Calculations on the reaction Ru(CH2CHCHCH2)(PhEt)* → Ru(cyclo[C(CHCH3)CHCHCHCHCH])(CH2CHCHCH2)* + H* on Ru(0001) precovered with 5.0 O per nm² (1.59 nm² cell, PhEt: ethylbenzene) with harmonic transition-state theory on r2SCAN+rVV10//rev-vdW-DF2 (remark: the same calculation in rev-vdW-DF2 missed its lab check on clean surfaces' barriers; a pose with a barely broken bond is lower; an adsorbed state may be short-lived; may be too fast, as any rise to the separated fragments isn't counted) yield a log10(k_f/s⁻¹) at 200 °C of 9.2, a log10(k_f/s⁻¹) at 300 °C of 10.0 and a log10(k_f/s⁻¹) at 400 °C of 10.5.
With rev-vdW-DF2//r2SCAN+rVV10, we obtain for the ligand transfer F* + TiCl4 → Cl* + TiFCl3, which hands Cl to a top Sn atom (originally bonded to 5 O and 1 F) on fluorinated rutile SnO₂ (110) facet with 9.3 × 10¹⁴ F atoms/cm² (simulation cell with a 1.29 nm² cross-section parallel to the surface) (remark: r2SCAN+rVV10 missed its lab check on barriers; a higher saddle may lie on the way; sensitive to the slab's thickness) an activation barrier relative to the adsorbed state of 0.37 eV, a transition-state energy vs. reactants at infinite separation of 0.06 eV and a backward barrier from the adsorbed product state of 0.81 eV.
Calculations on a surface O atom (bonded to H and Hf, and to Ta of the adsorbate; donating an H bond to O; 1.5 Å below the adsorbate-free surface's top heavy atom) beside intact adsorbed TaF5 on non-crystalline HfO₂ carrying 6.7 OH per nm² of surface (at a coverage of 0.84/nm²) with r2SCAN ΔSCF on r2SCAN+rVV10 geometries (remark: its lab check passed, but had no case like this; one small patch, and a learned potential made the glass) yield an O 1s core ionization energy (relative to the vacuum level of the surface with no adsorbate, calibrated using one experimental peak) of 536.26 eV, a XPS chemical shift of O 1s from the substrate component of 1.91 eV, an initial-state O 1s chemical shift referenced to the substrate signal of 1.08 eV and a final-state contribution to the O 1s core-level shift relative to the substrate peak of 0.83 eV.
Calculations on the gas-phase protolysis Pt(CH3)(cod)I + HI → Pt(cod)I2 + CH4 (cod: 1,5-cyclooctadiene) with ωB97M-V//ωB97X-D3(BJ) (remark: this method missed its lab check on transition metals' reaction enthalpies) yield a H(products) − H(reactants) at 298 K of -120.7 kJ mol⁻¹, a ΔG_r at 1 bar and 100 °C of -114.1 kJ mol⁻¹, a ΔG_r at 1 bar and 200 °C of -111.8 kJ mol⁻¹, a ΔG_r at 1 bar and 300 °C of -109.2 kJ mol⁻¹ and a ΔG_r at 1 bar and 400 °C of -106.4 kJ mol⁻¹.
Calculations on the reaction Ni(acac)2* + H* → Ni(acac)* + Hacac* on Al/Ni-terminated NiAl(110) precovered with 11.0 H per nm² (1.64 nm² cell, Hacac: acetylacetone (enol), acac: acetylacetonate) with r2SCAN+rVV10//rev-vdW-DF2 (remark: the same calculation in rev-vdW-DF2 missed its lab check on clean surfaces' barriers; a lower path, on which other bonds change too, may exist; only an estimate, as no saddle converged; the clean surface's cell may differ in width; the clean surface's value is doubtful; it binds differently on the clean surface) yield a transition-state destabilisation relative to the clean surface, both energies referenced to the gas (positive = less stable) of 0.30 eV.
With optB88-vdW//rev-vdW-DF2, we obtain for the dissociation of SiHCl₃* into SiCl₃* and H* on the Si-terminated C54 TiSi₂(111) surface precovered with 10.3 Cl atoms/nm² (1.36 nm² of surface per periodic cell) (remark: the same calculation in rev-vdW-DF2 missed its lab check on clean surfaces' barriers; the layer has a lower arrangement that the search missed; the barrier may be too high, as the path starts above the reactants' lowest state; the surface itself rearranges; counts from the reactant's rearranged layer; the top may be too high, as its layer is in a higher form than the reactant's; may include a further rebuilding of the surface; a lower path, on which other bonds change too, may exist) a transition-state energy referenced to the vapour-phase reactant of 1.08 eV.
With HSE06 on r2SCAN geometries, we obtain for an O atom (bonded to 3 Ga; 3.62 Å from the defect) at an O vacancy (charge +2; the missing O was bonded to 1 Ga and 2 Zn; nearest metals Zn at 2.0 Å, Ga at 2.0 Å, Zn at 2.2 Å, Ga at 3.2 Å and Zn at 3.2 Å) in Ga-Zn-O in the amorphous phase (Ga:Zn at. ratio 1:2) (remark: such values missed their lab check; a learned potential made the glass; includes a lasting rearrangement of the glass) a ¹⁷O quadrupolar coupling constant C_Q of 5.49 MHz.
With r2SCAN+rVV10, we obtain for the reaction PH3(g) → PH2* + H* (dissociative adsorption; PH2 goes to the Ga atom and H to the Bi atom) at two bonded surface atoms (bare Ga and bare Bi) on clean GaAs(110) surface (cell cross-section 1.35 nm² parallel to the surface) a TS distance between the P and Ga atoms that become bonded of 2.56 Å, a TS distance between the H and Bi atoms that become bonded of 2.14 Å, a TS bond length of the P–H bond that is cleaved of 1.86 Å and a lower bound on the magnitude of the imaginary frequency at the transition state of 768 cm⁻¹.